We ran transition-state theory on rev-vdW-DF2//r2SCAN+rVV10 on the reaction [C11H19O2]* + HfCl4 → Cl* + [C11H19O2]HfCl3 at a full inhibitor layer of 2,2,6,6-tetramethyl-3,5-heptanedione (enol) (bound by Hthd + NH2* → C11H19O2* + NH3; 1.7 per nm²), less one molecule per cell, on a-Si3N4 surface bearing 4.3 NH2 groups and 4.3 NH groups per nm² (A = 1.16 nm², P = 10 Pa) (remark: not checked against measurements; its edge-sharing tetrahedra may be unusually reactive; one patch of a glass that a learned potential made; the reference layer relaxed to a lower form; the slab has a lower form; with estimated vibrations) and found that its log10 of net reaction events per site per second at 150 °C, disregarding competing reactions is -16.0, its log10 of net reaction events per site per second at 250 °C, disregarding competing reactions is -10.5 and its log10 of net reaction events per site per second at 350 °C, disregarding competing reactions is -7.3.
We ran CCSD(T)//ωB97X-D3(BJ) on the gas-phase ligand-exchange reaction MoO2I2 + Al(CH3)3 → MoO2(CH3)I + Al(CH3)2I (remark: not checked against measurements) and found that its enthalpy change of the reaction at 298 K is -30.5 kJ mol⁻¹.
When the product complex of the gas-phase oxygen transfer Ru(PhEt) + N2O → RuO(PhEt) + N2 (triplet; PhEt: ethylbenzene) is calculated with ωB97X-D3(BJ), the r_Ru–N (extra reactant–reactant bond) is 2.07 Å, the Ru-N MBO (additional reactant–reactant bond) is 0.40, the Σq_Hirshfeld (atoms of reactant 1) is 0.36 e and the net spin population on the first reactant fragment is 1.13.
We ran rev-vdW-DF2//r2SCAN+rVV10 on the reaction MoO2Cl2 → MoOCl2* + O* at a full inhibitor layer of acetic acid (bound by AcOH → C2H3O2* + ½ H2; 7.6 per nm²) on bare Ru(0001) surface (lateral cell area: 1.57 nm²) (remark: not checked against measurements; the inhibitors move aside, over an unknown barrier) and found that its apparent activation energy relative to the separated reactants is 2.13 eV, its ΔETS, inhibited minus uninhibited surface, each at its best site is 4.66 eV and its ΔE, separated reactants → adsorbed products is 1.56 eV.
We ran LAK on r2SCAN geometries on a Ga atom (neighbours O at 1.84, 1.88, 1.90 and 1.92 Å; nearest metal Ga at 3.02 Å; 6.54 Å from the defect) at an O vacancy (charge +1; the missing O was bonded to 3 Ga; nearest metals Ga at 1.5 Å, Ga at 2.2 Å, Ga at 2.6 Å, Zn at 3.3 Å and Ga at 3.3 Å) in amorphous oxide of Ga and Zn in the atomic ratio 2:1 (remark: a learned potential made the glass; this form is never the stable one in HSE06) and found that its local s spin magnetization inside the PAW sphere is 0.008 electrons, its p-orbital spin population in the atom's PAW sphere is 0.007 electrons and its nd↑ − nd↓ in the atom's PAW sphere is 0.001 electrons.
We ran HSE06-D3(BJ)//r2SCAN+rVV10 on the reaction SiH2Cl2(g) → SiH2Cl* + Cl* (dissociative adsorption; SiH2Cl goes to the Ge rest atom and Cl to the Ge adatom) at an adatom and the nearest rest atom (bare Ge and bare Ge) on clean adatom-covered Ge(111)-(2×2) surface (1.66 nm² slab cell) (remark: r2SCAN+rVV10 missed its lab check on barriers) and found that its activation barrier relative to the adsorbed state is 0.46 eV, its TS energy vs. separated reactants is -0.11 eV, its backward reaction barrier is 1.17 eV and its overall kinetic barrier (largest cumulative energy climb between any state and a later one) is 0.46 eV.
When SiMe3Cl adsorbed on hydroxylated wurtzite ZnO(0001), with 5.6 bridging OH per nm² (intact molecule, surface coverage 0.92 nm^-2) is calculated with ωB97M-V//r2SCAN+rVV10 (remark: not checked against measurements; the slab has an unscreened polarization field; at best metastable, as a reacted form is lower in r2SCAN+rVV10), the adsorbate binding energy Eb (more negative = stronger binding) is -0.65 eV.
When the lithium–argon neutral-atom pair in isolation (b = 0 trajectory on the lowest electronic state found, as a function of relative translational energy) is calculated with scalar-relativistic ωB97M-V (remark: not checked against measurements), the internuclear separation at closest approach for E = 1000 eV is 0.2377 Å and the internuclear separation at closest approach for E = 3000 eV is 0.1243 Å.
We ran PBE0-D3(BJ) on the gas-phase reaction BiH2(SiH3) → BiH2 + SiH3 (remark: not checked against measurements) and found that its DH_298 (bond dissociation enthalpy) is 216.9 kJ mol⁻¹ and its ΔS_rxn at 298 K and 1 bar is 144 J/(mol K).
When Zn-Hf co-doped wurtzite GaN with 8.33% Zn and 8.33% Hf on the cation sites (unstressed single-domain crystal, disorder represented by a single Ga40Zn4Hf4N48 quasirandom cell) is calculated with DFT-LDA (remark: the same calculation in r2SCAN+rVV10 missed its lab check), the piezoelectric coefficient d33 is 5.2 pm/V, the piezoelectric coefficient d31 is -2.4 pm/V, the piezoelectric coefficient d15 is -3.6 pm/V and the effective d33,f of a film clamped by its substrate, along c is 3.60 pm/V.
We ran a collision-limit estimate on r2SCAN-D4//PBE0-D3(BJ) with Lindemann falloff on the gas-phase reaction Al(iPr-amd)I2 → Al(CH3CH(CH3)NC(CH3)NCHCH3)I2 + CH3 (iPr-amd: N,N'-diisopropylacetamidinate) (remark: not checked against measurements) and found that its lg(k_upper / s⁻¹) at 300 °C, 100 Pa of N2 is -6.0.
When Me2AlCl on bare MgO(100) (intact molecule, surface coverage 0.71 nm^-2) is calculated with r2SCAN+rVV10, the deformation energy of the substrate is 0.60 eV, the adsorbate distortion energy is 0.66 eV, the adsorbate-slab interaction energy, excluding deformation energies is -3.56 eV and the nonlocal vdW term of the adsorption energy is -0.35 eV.
We ran r2SCAN meta-GGA on the point defect N_O in α-beryllium oxide (charge state q = 0, spin S = 1/2) and found that its off-centre shift of nitrogen relative to the lattice site is 0.13 Å.
We ran r2SCAN-D4/SMD//B3LYP-D4 on F⁻-mediated splitting of Hf(OH)3-OHf(OH)3 (HfO2 model cluster) at its Hf–O bond under aqueous conditions (1 further explicit water, etchant at 1 mol/L, a path on which the metal first binds the new group) (remark: this method missed its lab check; includes the metal's uptake of water; the metal may hold too few waters; with so few waters the separated reactants lie too high, so the etchant seems too reactive; forms with a further bridge, which can be much lower, were left out) and found that its Gibbs energy change ΔG for forming the prereaction complex from the separated reactants at 25 °C is -44.3 kJ mol⁻¹, its free energy of the Hf–F bond-forming transition state TS1 relative to the isolated reactants at 25 °C is -39.0 kJ mol⁻¹, its ΔG for forming the first intermediate, with the bond unbroken and a new non-water ligand on the metal, from the separate reactants at 25 °C is -106.1 kJ mol⁻¹, its Gibbs energy ΔG of transition state 2 (transfer of hydrogen) relative to the infinitely separated reactants at 25 °C is -55.1 kJ mol⁻¹, its Gibbs free energy of the second intermediate (bond intact, new non-water ligand on the metal) relative to the separated reactants at 25 °C is -104.8 kJ mol⁻¹ and its ΔG(TS3, Hf–O cleavage) vs. separated reactants at 25 °C is -46.0 kJ mol⁻¹.
When Zn incorporated on the B sublattice in h-BN [P63/mmc] is calculated with r2SCAN+rVV10 (remark: this charge state isn't settled), the shortest Zn–N separation, defect charge +1 is 1.91 Å and the distance of the Zn atom from the lattice site, charge +1 is 1.26 Å.
We ran PBEsol ΔSCF on r2SCAN+rVV10 geometries on a C atom (bonded to 3 H and C; one of 3 alike) of gaseous pivalic acid (tBuCOOH) (isolated-molecule calculation) and found that its C 1s binding energy (referenced to the vacuum level, calibrated to one measured line) is 290.70 eV and its ΔBE(C 1s) vs. gas-phase CH4 (reference C bonded to 4 H) is -0.14 eV.
When C on O's site next to Ga on Si's site in α-quartz SiO2 [P3221] (charge -1, spin 1, about C1 symmetry) is calculated with r2SCAN on HSE06 geometries, the combined contribution of all carbon atoms to the net spin magnetisation is 1.71 electrons, the combined contribution of all gallium atoms to the net spin magnetisation is 0.02 electrons, the combined contribution of all oxygen atoms to the net spin magnetisation is 0.21 electrons and the combined contribution of all silicon atoms to the net spin magnetisation is 0.07 electrons.
We ran DLPNO-CCSD(T)/CBS//B3LYP-D4 plus ωB97M-V/SMD solvation on Ge–Sn bond cleavage in GeH3-SnH3 (a cluster model of GeSn) by HF in aqueous solution (extra explicit H2O: 3, etchant: 1 mol/L, pathway: direct, no adduct) (remark: this method missed its lab check) and found that its activation free energy at 25 °C (largest rise from the reactants or any earlier minimum) is 158.9 kJ mol⁻¹ and its lg(k/s⁻¹) per bond from Eyring theory at 25 °C and c(etchant) = 1 mol/L is -15.1.
We ran rev-vdW-DF2 on r2SCAN+rVV10 geometries on single calcium adatom on suspended monolayer PtS2 (1T polytype) without defects (remark: not checked against measurements) and found that its cross-layer diffusion barrier starting at the landing site is 2.91 eV and its out-of-plane migration barrier through the layer, starting at the deepest site is 3.07 eV.
We ran r2SCAN-D4//PBE0-D3(BJ) on the gas-phase reaction B(NCO)3 → B(NCO)2 + NCO (remark: not checked against measurements) and found that its DH_298 (bond dissociation enthalpy) is 522.3 kJ mol⁻¹.
We ran r2SCAN meta-GGA on cubic (zinc blende) Al0.67Sc0.33N with 12.5 cation% substitutional Mg and compensating N vacancies (4.17% of N sites) (unstressed, disorder represented by a single Al26Sc16Mg6N46 quasirandom cell) (remark: not checked against measurements) and found that its cell length a is 4.602 Å.
When the cleavage of the Si–H bond in Si(SiH3)3-H (Si cluster model) by aqueous OH⁻ (3 extra explicit H2O, [etchant] = 1 M, associative pathway) is calculated with DLPNO-CCSD(T)/CBS//B3LYP-D4 plus ωB97M-V/SMD solvation (remark: this method missed its lab check), the activation free energy at 25 °C (largest rise from the reactants or any earlier minimum) is 88.3 kJ mol⁻¹ and the lg(k/s⁻¹) per bond from Eyring theory at 25 °C and c(etchant) = 1 mol/L is -2.7.
When Sn on Si's site next to a vacancy of Si in diamond cubic Si [Fd-3m] (net spin 2 μB at charge 0 and 1 μB at charge -1) is calculated with HISS (remark: it has rearranged away from the named sites; the spin is unsure), the total mass-weighted distortion ΔQ (0/-1) is 4.35 amu^½ Å and the max. atomic displacement, 0/-1 is 0.38 Å.
When rutile TiO2 with 1 B for Ti and 1 Ta for Ti in 8 formula units (lowest arrangement found, stress-free, space group P1, the ideal rutile cell's axes a ≤ b) is calculated with DFT (PBEsol) (remark: not checked against measurements), the a-axis length is 4.612 Å, the lattice constant b is 4.712 Å, the c-axis lattice constant is 2.912 Å, the cell volume per formula unit is 31.64 Å^3 and the max(abs(α − 90°), abs(β − 90°), abs(γ − 90°)) is 0.6 degrees.
We ran HSE06//r2SCAN+rVV10 on the reaction O(surface) + 2 HCl(g) → 2 Cl(surface) + H2O(g) on initially bare m-HfO2(-111) at an oxygen replacement density of 1.5 nm⁻², with 2 Cl taking the place of each O (lateral cell area of 1.31 nm²) (remark: not checked against measurements) and found that its mean differential reaction energy over the range from zero to this coverage is -1.94 eV and its average reaction energy from 0.8 per nm² to this coverage is -1.85 eV.
We ran r2SCAN-D4/SMD//B3LYP-D4 on H3O⁺-promoted P–O hydrolysis of the PSG cluster model PO(OH)2-OPO(OH)2 in water (3 extra explicit H2O, [etchant] = 1 M, associative pathway) (remark: this method missed its lab check; probably too high, as the hydronium must stay beside the bond) and found that its Gibbs energy change ΔG for forming the prereaction complex from the separated reactants at 25 °C is -18.2 kJ mol⁻¹, its ΔG(separated reactants → intermediate adduct) at 25 °C is 68.6 kJ mol⁻¹, its Gibbs free energy of TS2 (P–O bond cleavage with 3 H transfers) relative to the separated reactants at 25 °C is 60.9 kJ mol⁻¹ and its ΔGPC relative to isolated reactants (T = 25 °C) is -31.3 kJ mol⁻¹.
When copper [Fm-3m] (fully relaxed (110)[1-10] shear deformation) is calculated with r2SCAN meta-GGA, the modulus of rigidity at low strain is 29.1 GPa.
When Hg3La [P63/mmc] (at the r2SCAN equilibrium geometry) is calculated with LAK + Boltzmann transport with a constant relaxation time (remark: the same calculation in r2SCAN missed its lab check on Hall coefficients for a constant mean free path; the mean Hall coefficient's sign depends on the scattering that is assumed), the ordinary Hall coefficient R0 at 295 K in a weak field parallel to a (negative for electron-like carriers) is -1.24 ×10⁻¹⁰ m³/C, the initial slope dρ_H/dB of the ordinary Hall resistivity at 295 K for B ∥ c (negative if electron-like) is -1.07 ×10⁻¹⁰ m³/C and the ordinary ⟨RH⟩ (295 K, B → 0, orientation average) is -1.18 ×10⁻¹⁰ m³/C.
When CH2 on W(110) is calculated with rev-vdW-DF2, the d(C_ads–W_surf), shortest is 2.21 Å, the d(H_ads–W_surf), shortest is 1.96 Å and the longest C–H bond in the adsorbed species is 1.18 Å.
We ran ωB97X-D3(BJ) on gaseous GeCl3(OtBu)⁺ (doublet, cation of: (tert-butoxy)trichlorogermane) (remark: the ion is at best metastable) and found that its widest angle at germanium between Ge–Cl and Ge–O bonds is 107 degrees.
We ran r2SCAN meta-GGA on an O atom (bonded to 1 In and 2 Ga; 2.67 Å from the defect) at interstitial H (charge -1; as H on metal; nearest metals In at 1.9 Å, Ga at 2.0 Å, Zn at 2.6 Å, Ga at 3.1 Å and Zn at 3.4 Å) in amorphous InGaZnO4 (remark: not checked against measurements; a learned potential made the glass; usually not the lowest form at this charge; without the cell's charged background, about 0.2 eV higher per unit of positive charge; with the core hole its sign may differ) and found that its ΔEB(O 1s, initial state) with respect to the pristine-film O average is -0.38 eV and its defect-induced initial-state shift in the O 1s binding energy of the same atom is -0.17 eV.
We ran HSE06 hybrid DFT on the point defect C_N in wurtzite aluminum nitride (charge +1, spin 1, about C1 symmetry, nucleus: N with 4 Al at 1.87 to 1.90 Å, 3.05 Å from the atom with the most spin) and found that its p-orbital spin population in the atom's PAW sphere is 0.043 electrons.